formula; space group; system; functional; remark; result
Zr6RuRh; I4/mmm; -; OFR2; -; density of states within about 0.2 eV of the Fermi level 1.013 states/eV per atom
Cs2SnCl5Br; I4mm, No. 107; fixed Cs2GeCl5Br cell; DFT-PBEsol; -; "shear modulus (Hill average) 7.76 GPa; Young's modulus (Hill average) 19.86 GPa; elastic constant C11 25.88 GPa; elastic constant C12 7.45 GPa; elastic constant C13 11.74 GPa"
VWHf2C4; R-3m, No. 166; -; MACE-MPA-0 (machine-learned potential); without LO-TO splitting; top optical phonon 672 cm⁻¹
Ga7As6Sb; R3m, No. 160; +1% equibiaxial strain in (0001); PET-OMat-S (machine-learned potential); -; volume 25.1 Å³ per atom
Pd2AuTe6; P-31m, No. 162; +1.2% equibiaxial strain in (0001); DFT-PBEsol; -; "density of states within about 0.2 eV of the Fermi level 0.516 states/eV per atom; energy relative to the unstrained cell 2.381 meV/atom; mean in-plane stress, positive in tension 1.362 GPa"
Pt2Ge3; P-3m1, No. 164; -; DFT-PBEsol; -; lowest optical phonon at the zone centre (negative if imaginary) 25.39 cm⁻¹
Pt4CuAl3; P2/m; on the lattice of Ag4CuAl3; WC; -; density of states within about 0.2 eV of the Fermi level 0.325 states/eV per atom
Hf4MnPd3; P4/mmm, No. 123; -; DFT-r2SCAN; -; volume 17.4 Å³ per atom